First-principles data

When cubic ZnSe (111)A on rhombohedral Sb2TeSe2 (0001) is calculated with r²SCAN+rVV10, the work of separation is 0.374 J/m², the shortest distance across is 3.03 Å and the interface dipole is 0.696 eV.
When rhombohedral KPrS2 (10-14) on cubic Si (110), fit 2 is calculated with r²SCAN+rVV10, the work of separation is 0.791 J/m², the shortest distance across is 2.25 Å and the interface dipole is -1.91 eV.